amorphous-phase In2O3, O atom (bonded to 3 In; 2.64 Å from the defect) at interstitial H (charge -1; as H on metal; nearest metals In at 1.7 Å, In at 2.2 Å, In at 2.6 Å, In at 2.8 Å and In at 2.9 Å) | r2SCAN meta-GGA (remark: not checked against measurements; a learned potential made the glass; usually not the lowest form at this charge; without the cell's charged background, about 0.2 eV higher per unit of positive charge; with the core hole its sign may differ) | initial-state O 1s core-level binding energy shift relative to the O average in the defect-free film: -0.06 eV | initial-state O 1s core-level binding energy shift relative to the same atom in the defect-free structure: -0.28 eV
amorphous In-Ga oxide (In:Ga = 1:1), O atom (bonded to 1 In and 2 Ga; 2.58 Å from the defect) at an O vacancy (charge +2; the missing O was bonded to 3 Ga; nearest metals Ga at 2.2 Å, Ga at 2.2 Å, Ga at 2.8 Å, Ga at 2.9 Å and Ga at 3.5 Å) | r2SCAN meta-GGA (remark: not checked against measurements; a learned potential made the glass; without the cell's charged background, about 0.2 eV higher per unit of positive charge; with the core hole its sign may differ) | initial-state O 1s core-level binding energy shift relative to the O average in the defect-free film: 0.62 eV | initial-state O 1s core-level binding energy shift relative to the same atom in the defect-free structure: 0.09 eV
amorphous 1:1:2 indium-gallium-zinc oxide, O atom (bonded to 2 In and 2 Zn; 3.61 Å from the defect) at interstitial H (charge -1; as a hydroxyl; nearest metals Zn at 2.4 Å, Zn at 2.4 Å, Zn at 2.5 Å, Zn at 2.8 Å and In at 2.9 Å) | r2SCAN meta-GGA (remark: not checked against measurements; a learned potential made the glass; it may ionize in a larger cell; metals trap two of the electrons, and in HSE06 such forms are almost never as stable as charge +1; includes a lasting rearrangement of the glass; without the cell's charged background, about 0.2 eV higher per unit of positive charge; with the core hole its sign may differ) | initial-state O 1s core-level binding energy shift relative to the O average in the defect-free film: 0.05 eV | initial-state O 1s core-level binding energy shift relative to the same atom in the defect-free structure: 0.14 eV
amorphous InGaZnO4 (cooled at 3 K/ps), O atom (bonded to 1 In, 1 Ga and 1 Zn; 3.15 Å from the defect) at an O vacancy (charge 0; the missing O was bonded to 1 In, 1 Ga and 1 Zn; nearest metals Ga at 1.6 Å, Zn at 1.6 Å, In at 1.9 Å, Ga at 3.5 Å and Ga at 3.6 Å) | r2SCAN meta-GGA (remark: not checked against measurements; a learned potential made the glass; with the core hole its sign may differ) | initial-state O 1s core-level binding energy shift relative to the O average in the defect-free film: -0.40 eV | initial-state O 1s core-level binding energy shift relative to the same atom in the defect-free structure: 0.08 eV
amorphous In-Zn oxide (In:Zn = 5:1), O atom (bonded to 2 In and 2 Zn; 3.38 Å from the defect) at interstitial H (charge -1; as a hydroxyl; nearest metals Zn at 2.5 Å, Zn at 2.7 Å, In at 2.8 Å, In at 2.8 Å and In at 2.9 Å) | r2SCAN meta-GGA (remark: not checked against measurements; a learned potential made the glass; it may ionize in a larger cell; metals trap two of the electrons, and in HSE06 such forms are almost never as stable as charge +1; without the cell's charged background, about 0.2 eV higher per unit of positive charge; with the core hole its sign may differ) | initial-state O 1s core-level binding energy shift relative to the O average in the defect-free film: 0.79 eV | initial-state O 1s core-level binding energy shift relative to the same atom in the defect-free structure: 0.20 eV
Ga-Zn-O in the amorphous phase (Ga:Zn at. ratio 2:1), O atom (bonded to 2 Ga and 1 Zn; 3.48 Å from the defect) at an O vacancy (charge 0; the missing O was bonded to 2 Ga and 2 Zn; nearest metals Zn at 1.6 Å, Zn at 1.6 Å, Ga at 1.9 Å, Ga at 2.5 Å and Ga at 3.5 Å) | r2SCAN meta-GGA (remark: not checked against measurements; a learned potential made the glass; with the core hole its sign may differ) | initial-state O 1s core-level binding energy shift relative to the O average in the defect-free film: 0.37 eV | initial-state O 1s core-level binding energy shift relative to the same atom in the defect-free structure: -0.13 eV
amorphous 10:1:1 indium-gallium-zinc oxide, O atom (bonded to 2 In and 1 Ga; 2.75 Å from the defect) at interstitial H (charge -1; as H on metal; nearest metals In at 1.7 Å, Zn at 2.2 Å, Ga at 3.0 Å, In at 3.1 Å and In at 3.5 Å) | r2SCAN meta-GGA (remark: not checked against measurements; a learned potential made the glass; usually not the lowest form at this charge; includes a lasting rearrangement of the glass; without the cell's charged background, about 0.2 eV higher per unit of positive charge; with the core hole its sign may differ) | initial-state O 1s core-level binding energy shift relative to the O average in the defect-free film: 0.09 eV | initial-state O 1s core-level binding energy shift relative to the same atom in the defect-free structure: 0.21 eV
amorphous 3:1:2 indium-gallium-zinc oxide, O atom (bonded to 2 In and 2 Zn; 2.92 Å from the defect) at an O vacancy holding one H (charge -1; as H on metal; the missing O was bonded to 3 In; nearest metals In at 1.9 Å, In at 2.2 Å, In at 2.2 Å, Zn at 3.5 Å and Zn at 3.5 Å) | r2SCAN meta-GGA (remark: not checked against measurements; a learned potential made the glass; it may ionize in a larger cell; metals trap two of the electrons, and in HSE06 such forms are almost never as stable as charge +1; includes a lasting rearrangement of the glass; without the cell's charged background, about 0.2 eV higher per unit of positive charge; with the core hole its sign may differ) | initial-state O 1s core-level binding energy shift relative to the O average in the defect-free film: -0.08 eV | initial-state O 1s core-level binding energy shift relative to the same atom in the defect-free structure: 0.00 eV
amorphous 2:1:3 indium-gallium-zinc oxide, O atom (bonded to 1 Ga and 3 Zn; 3.88 Å from the defect) at interstitial H (charge -1; as a hydroxyl; nearest metals Zn at 2.4 Å, Zn at 2.5 Å, Ga at 2.5 Å, In at 2.8 Å and Ga at 3.0 Å) | r2SCAN meta-GGA (remark: not checked against measurements; a learned potential made the glass; metals trap two of the electrons, and in HSE06 such forms are almost never as stable as charge +1; includes a lasting rearrangement of the glass; without the cell's charged background, about 0.2 eV higher per unit of positive charge; with the core hole its sign may differ) | initial-state O 1s core-level binding energy shift relative to the O average in the defect-free film: 0.47 eV | initial-state O 1s core-level binding energy shift relative to the same atom in the defect-free structure: -0.04 eV
amorphous-phase Ga2O3, O atom (bonded to 3 Ga; 2.41 Å from the defect) at interstitial H (charge -1; as H on metal; nearest metals Ga at 1.6 Å, Ga at 2.0 Å, Ga at 2.7 Å, Ga at 2.9 Å and Ga at 2.9 Å) | r2SCAN meta-GGA (remark: not checked against measurements; a learned potential made the glass; usually not the lowest form at this charge; without the cell's charged background, about 0.2 eV higher per unit of positive charge; with the core hole its sign may differ) | initial-state O 1s core-level binding energy shift relative to the O average in the defect-free film: -0.26 eV | initial-state O 1s core-level binding energy shift relative to the same atom in the defect-free structure: -0.45 eV
amorphous 1:3:2 indium-gallium-zinc oxide, O atom (bonded to 3 Ga; 2.85 Å from the defect) at an O vacancy with one H 3.8 Å away (charge -1; as H on metal; the missing O was bonded to 3 Ga; the metals nearest to the vacant site are Ga at 1.4 Å, In at 2.1 Å, Zn at 2.4 Å, Ga at 3.3 Å and Ga at 3.4 Å) | r2SCAN meta-GGA (remark: not checked against measurements; a learned potential made the glass; metals trap two of the electrons, and in HSE06 such forms are almost never as stable as charge +1; without the cell's charged background, about 0.2 eV higher per unit of positive charge; with the core hole its sign may differ) | initial-state O 1s core-level binding energy shift relative to the O average in the defect-free film: 0.33 eV | initial-state O 1s core-level binding energy shift relative to the same atom in the defect-free structure: -0.23 eV
amorphous 1:2:1 indium-gallium-zinc oxide, O atom (bonded to 1 In and 2 Ga; 3.58 Å from the defect) at interstitial H (charge +1; as a hydroxyl; nearest metals Ga at 2.4 Å, Ga at 2.5 Å, In at 2.6 Å, Ga at 2.7 Å and In at 3.0 Å) | r2SCAN meta-GGA (remark: not checked against measurements; a learned potential made the glass; without the cell's charged background, about 0.2 eV higher per unit of positive charge; with the core hole its sign may differ) | initial-state O 1s core-level binding energy shift relative to the O average in the defect-free film: 0.50 eV | initial-state O 1s core-level binding energy shift relative to the same atom in the defect-free structure: 0.16 eV
In-Ga-O in the amorphous phase (In:Ga at. ratio 1:5), O atom (bonded to 3 In and 1 Ga; 3.69 Å from the defect) at interstitial H (charge -1; as H on metal; nearest metals Ga at 1.6 Å, In at 2.0 Å, In at 3.3 Å, Ga at 3.4 Å and Ga at 3.5 Å) | r2SCAN meta-GGA (remark: not checked against measurements; a learned potential made the glass; usually not the lowest form at this charge; without the cell's charged background, about 0.2 eV higher per unit of positive charge; with the core hole its sign may differ) | initial-state O 1s core-level binding energy shift relative to the O average in the defect-free film: 0.20 eV | initial-state O 1s core-level binding energy shift relative to the same atom in the defect-free structure: 0.00 eV
amorphous 1:3:6 indium-gallium-zinc oxide, O atom (bonded to 2 In, 1 Ga and 1 Zn; 2.96 Å from the defect) at an O vacancy holding one H (charge +1; as H on metal; the missing O was bonded to 3 In and 1 Zn; nearest metals In at 2.2 Å, In at 2.5 Å, Zn at 2.5 Å, In at 2.5 Å and In at 3.0 Å) | r2SCAN meta-GGA (remark: not checked against measurements; a learned potential made the glass; without the cell's charged background, about 0.2 eV higher per unit of positive charge; with the core hole its sign may differ) | initial-state O 1s core-level binding energy shift relative to the O average in the defect-free film: 0.13 eV | initial-state O 1s core-level binding energy shift relative to the same atom in the defect-free structure: 0.17 eV
amorphous 2:3:1 indium-gallium-zinc oxide, O atom (neighbours Ga at 1.86 Å (which has 4 O), Ga at 2.09 Å (6 O), In at 2.22 Å (5 O), In at 2.33 Å (5 O); 3.44 Å from the defect) at an O vacancy holding one H (charge -1; as H on metal; the missing O was bonded to 2 In and 2 Ga; nearest metals Ga at 1.8 Å, In at 2.4 Å, Ga at 2.5 Å, In at 3.1 Å and In at 3.3 Å) | r2SCAN meta-GGA (remark: not checked against measurements; a learned potential made the glass; it may ionize in a larger cell; metals trap two of the electrons, and in HSE06 such forms are almost never as stable as charge +1; without the cell's charged background, about 0.2 eV higher per unit of positive charge; with the core hole its sign may differ) | initial-state O 1s core-level binding energy shift relative to the O average in the defect-free film: 0.30 eV | initial-state O 1s core-level binding energy shift relative to the same atom in the defect-free structure: 0.68 eV
In-Zn-O in the amorphous phase (In:Zn at. ratio 2:1), O atom (neighbours Zn at 1.92 Å (which has 3 O), Zn at 1.98 Å (4 O), In at 2.11 Å (5 O), In at 2.57 Å (5 O); 2.47 Å from the defect) at interstitial H (charge -1; as H on metal; nearest metals In at 1.7 Å, Zn at 1.8 Å, In at 2.1 Å, In at 3.3 Å and In at 3.4 Å) | r2SCAN meta-GGA (remark: not checked against measurements; a learned potential made the glass; usually not the lowest form at this charge; without the cell's charged background, about 0.2 eV higher per unit of positive charge; with the core hole its sign may differ) | initial-state O 1s core-level binding energy shift relative to the O average in the defect-free film: -0.14 eV | initial-state O 1s core-level binding energy shift relative to the same atom in the defect-free structure: -0.66 eV
amorphous In-Ga-Zn oxide (In:Ga:Zn = 4:1:1), O atom (bonded to 4 In; 3.97 Å from the defect) at interstitial H (charge +1; as a hydroxyl; nearest metals Ga at 2.6 Å, In at 2.6 Å, In at 2.8 Å, In at 3.0 Å and In at 3.3 Å) | r2SCAN meta-GGA (remark: not checked against measurements; a learned potential made the glass; the structure isn't a minimum in HSE06; includes a lasting rearrangement of the glass; without the cell's charged background, about 0.2 eV higher per unit of positive charge; with the core hole its sign may differ) | initial-state O 1s core-level binding energy shift relative to the O average in the defect-free film: -0.10 eV | initial-state O 1s core-level binding energy shift relative to the same atom in the defect-free structure: 0.07 eV
Ga-Zn-O in the amorphous phase (Ga:Zn at. ratio 5:1), O atom (bonded to 2 Ga and 1 Zn; 3.27 Å from the defect) at interstitial H (charge +1; as a hydroxyl; nearest metals Ga at 2.4 Å, Ga at 2.5 Å, Ga at 2.5 Å, Zn at 3.0 Å and Ga at 3.1 Å) | r2SCAN meta-GGA (remark: not checked against measurements; a learned potential made the glass; without the cell's charged background, about 0.2 eV higher per unit of positive charge; with the core hole its sign may differ) | initial-state O 1s core-level binding energy shift relative to the O average in the defect-free film: -0.38 eV | initial-state O 1s core-level binding energy shift relative to the same atom in the defect-free structure: 0.24 eV
amorphous 3:2:1 indium-gallium-zinc oxide, O atom (bonded to 1 In, 2 Ga and 1 Zn; 3.04 Å from the defect) at an O vacancy with one H 2.8 Å away (charge -1; as H on metal; the missing O was bonded to 4 In; the metals nearest to the vacant site are In at 1.7 Å, In at 2.0 Å, In at 2.2 Å, In at 2.4 Å and Ga at 3.4 Å) | r2SCAN meta-GGA (remark: not checked against measurements; a learned potential made the glass; it may ionize in a larger cell; metals trap two of the electrons, and in HSE06 such forms are almost never as stable as charge +1; without the cell's charged background, about 0.2 eV higher per unit of positive charge; with the core hole its sign may differ) | initial-state O 1s core-level binding energy shift relative to the O average in the defect-free film: 0.57 eV | initial-state O 1s core-level binding energy shift relative to the same atom in the defect-free structure: -0.06 eV
In-Ga-O in the amorphous phase (In:Ga at. ratio 1:2), O atom (bonded to 3 Ga; 3.31 Å from the defect) at interstitial H (charge -1; as H on metal; nearest metals In at 1.8 Å, In at 1.9 Å, Ga at 2.6 Å, Ga at 3.0 Å and Ga at 3.1 Å) | r2SCAN meta-GGA (remark: not checked against measurements; a learned potential made the glass; usually not the lowest form at this charge; includes a lasting rearrangement of the glass; without the cell's charged background, about 0.2 eV higher per unit of positive charge; with the core hole its sign may differ) | initial-state O 1s core-level binding energy shift relative to the O average in the defect-free film: -0.15 eV | initial-state O 1s core-level binding energy shift relative to the same atom in the defect-free structure: -0.21 eV
Ga-Zn-O in the amorphous phase (Ga:Zn at. ratio 1:2), O atom (bonded to 1 Ga and 2 Zn; 1.60 Å from the defect) at interstitial H (charge +1; as a hydroxyl; nearest metals Zn at 2.2 Å, Ga at 2.5 Å, Zn at 2.5 Å, Zn at 2.9 Å and Ga at 3.0 Å) | r2SCAN meta-GGA (remark: not checked against measurements; a learned potential made the glass; without the cell's charged background, about 0.2 eV higher per unit of positive charge; with the core hole its sign may differ) | initial-state O 1s core-level binding energy shift relative to the O average in the defect-free film: -0.05 eV | initial-state O 1s core-level binding energy shift relative to the same atom in the defect-free structure: 0.51 eV
In-Zn-O in the amorphous phase (In:Zn at. ratio 1:1), O atom (bonded to 1 In and 3 Zn; 2.72 Å from the defect) at an O vacancy holding one H (charge +1; as H on metal; the missing O was bonded to 3 In; nearest metals In at 1.9 Å, In at 2.3 Å, In at 2.6 Å, Zn at 3.3 Å and Zn at 3.3 Å) | r2SCAN meta-GGA (remark: not checked against measurements; a learned potential made the glass; includes a lasting rearrangement of the glass; without the cell's charged background, about 0.2 eV higher per unit of positive charge; with the core hole its sign may differ) | initial-state O 1s core-level binding energy shift relative to the O average in the defect-free film: 0.36 eV | initial-state O 1s core-level binding energy shift relative to the same atom in the defect-free structure: -0.14 eV
amorphous In-Ga-Zn oxide (In:Ga:Zn = 1:1:4), O atom (bonded to 2 In and 2 Zn; 3.35 Å from the defect) at an O vacancy (charge 0; the missing O was bonded to 1 In, 1 Ga and 2 Zn; nearest metals Ga at 1.6 Å, Zn at 1.7 Å, In at 2.1 Å, Zn at 2.6 Å and Ga at 3.3 Å) | r2SCAN meta-GGA (remark: not checked against measurements; a learned potential made the glass; with the core hole its sign may differ) | initial-state O 1s core-level binding energy shift relative to the O average in the defect-free film: -0.10 eV | initial-state O 1s core-level binding energy shift relative to the same atom in the defect-free structure: -0.09 eV
In-Ga-O in the amorphous phase (In:Ga at. ratio 3:1), O atom (bonded to 1 In and 2 Ga; 2.64 Å from the defect) at interstitial H (charge -1; as H on metal; nearest metals In at 1.8 Å, Ga at 2.1 Å, In at 2.7 Å, In at 2.9 Å and In at 3.3 Å) | r2SCAN meta-GGA (remark: not checked against measurements; a learned potential made the glass; usually not the lowest form at this charge; without the cell's charged background, about 0.2 eV higher per unit of positive charge; with the core hole its sign may differ) | initial-state O 1s core-level binding energy shift relative to the O average in the defect-free film: 0.19 eV | initial-state O 1s core-level binding energy shift relative to the same atom in the defect-free structure: 0.13 eV